First-principles data

Calculations on melilite-type Eu<sub>2</sub>MgSi<sub>2</sub>O<sub>7</sub> with PBEsol+U yield a static dielectric constant ε<sub>0</sub> of 9.1.